{"compound": "LiAg3", "space_group": "Pm-3m", "method": "LDA (VWN)", "remark": "doubtful", "N(E) within ~0.2 eV of EF [states/eV per atom]": 0.338, "Fermi velocity averaged over the Fermi surface [10⁵ m/s]": 9.378}
{"compound": "YPt5", "space_group": "P6/mmm", "method": "RPBE", "N(E) within ~0.2 eV of EF [states/eV per atom]": 0.719}
{"compound": "NbTaV2Si4", "space_group": "Pmm2", "method": "DFT (PBEsol)", "N(E) within ~0.2 eV of EF [states/eV per atom]": 0.417}
{"compound": "HfTiCN", "space_group": "R3m", "system": "same cell size and shape as HfZrCN", "method": "revPBE", "N(E) within ~0.2 eV of EF [states/eV per atom]": 0.329}
{"compound": "Sb2FeNiS2", "space_group": "Pm", "method": "DFT (PBE)", "remark": "doubtful", "N(E) within ~0.2 eV of EF [states/eV per atom]": 0.681}
{"compound": "Cu2TlSe2", "space_group": "I4/mmm", "method": "TPSS", "N(E) within ~0.2 eV of EF [states/eV per atom]": 0.470}
{"compound": "TiAl", "space_group": "P4/nmm", "method": "optB86b-vdW", "N(E) within ~0.2 eV of EF [states/eV per atom]": 0.955, "Fermi velocity averaged over the Fermi surface [10⁵ m/s]": 2.968}
{"compound": "InH2F", "space_group": "P4/mmm", "system": "uniaxial ε_[001] = +1.5%, ε⊥ = 0", "method": "LAK", "N(E) within ~0.2 eV of EF [states/eV per atom]": 0.049}
{"compound": "copper(I) gallium oxide", "space_group": "P63/mmc", "system": "same cell size and shape as CuInO2", "method": "DFT (PBEsol)", "remark": "doubtful", "N(E) within ~0.2 eV of EF [states/eV per atom]": 0.066}
{"compound": "PtCo3Si4", "space_group": "Amm2", "system": "shear strain of +2.25% between the [100] and [001] directions", "method": "DFT (PBEsol)", "N(E) within ~0.2 eV of EF [states/eV per atom]": 0.588, "electron spin polarization in an energy window around EF [%]": -29.45, "maximum site-projected spin moment [μB]": 0.443, "strain-induced change in total energy [meV per atom]": 2.256, "shear stress τ [GPa]": 2.734}
{"compound": "AgWO3", "space_group": "Pm-3m", "method": "DFT (r2SCAN)", "N(E) within ~0.2 eV of EF [states/eV per atom]": 0.215}
{"compound": "Pd4Al3Ge", "space_group": "R3", "method": "DFT (PBEsol)", "N(E) within ~0.2 eV of EF [states/eV per atom]": 0.208}
{"compound": "Hf5C2N3", "space_group": "R-3m", "method": "DFT-LDA", "N(E) within ~0.2 eV of EF [states/eV per atom]": 0.225}
{"compound": "AlB2-type ThAl2", "system": "uniaxial ε_[0001] = +2.4%, ε⊥ = 0", "method": "r²SCAN+rVV10", "N(E) within ~0.2 eV of EF [states/eV per atom]": 0.198, "Fermi velocity averaged over the Fermi surface [10⁵ m/s]": 4.612}
{"compound": "Li2NbOsO6", "space_group": "R3", "method": "PBE+rVV10L", "N(E) within ~0.2 eV of EF [states/eV per atom]": 0.590}
{"compound": "ZrMoC2", "space_group": "R-3m", "method": "LAK", "N(E) within ~0.2 eV of EF [states/eV per atom]": 0.297, "Fermi velocity averaged over the Fermi surface [10⁵ m/s]": 5.346}
{"compound": "SiSn", "space_group": "Cm", "system": "uniaxial [010] strain of -1%", "method": "DFT (PBE)", "N(E) within ~0.2 eV of EF [states/eV per atom]": 0.065}
{"compound": "HfZr3CN3", "space_group": "R3m", "system": "uniaxial [1-100] strain of +1.5%", "method": "DFT (PBEsol)", "N(E) within ~0.2 eV of EF [states/eV per atom]": 0.305, "strain-induced change in total energy [meV per atom]": 3.047, "stress along the uniaxial loading direction (positive for tension) [GPa]": 5.549}
{"compound": "Ti3HfCN3", "space_group": "Amm2", "system": "(100) in-plane biaxial strain of +0.75%", "method": "DFT (r2SCAN)", "N(E) within ~0.2 eV of EF [states/eV per atom]": 0.369}
{"compound": "VTiCN", "space_group": "R3m", "system": "-1.2% uniaxial strain along [0001]", "method": "DFT (PBE)", "N(E) within ~0.2 eV of EF [states/eV per atom]": 0.435, "Fermi velocity averaged over the Fermi surface [10⁵ m/s]": 4.220}
{"compound": "Na4RuPtSb4", "space_group": "C2/m", "system": "uniaxial ε_[010] = +2.25%, ε⊥ = 0", "method": "DFT (PBE)", "N(E) within ~0.2 eV of EF [states/eV per atom]": 0.409, "strain-induced change in total energy [meV per atom]": 1.898, "stress along the uniaxial loading direction (positive for tension) [GPa]": 1.199}
{"compound": "W2Re", "space_group": "Fmmm", "method": "rVV10", "N(E) within ~0.2 eV of EF [states/eV per atom]": 0.729, "Fermi velocity averaged over the Fermi surface [10⁵ m/s]": 6.749}
{"compound": "Bi2RuAlO6", "space_group": "Fm-3m", "system": "under 8 GPa pressure", "method": "DFT (PBEsol)", "N(E) within ~0.2 eV of EF [states/eV per atom]": 0.421, "electron spin polarization in an energy window around EF [%]": -14.54}
{"compound": "NiAs-type SnCu", "system": "under 9 GPa pressure", "method": "r²SCAN+D3(BJ)", "N(E) within ~0.2 eV of EF [states/eV per atom]": 0.284, "Fermi velocity averaged over the Fermi surface [10⁵ m/s]": 12.13}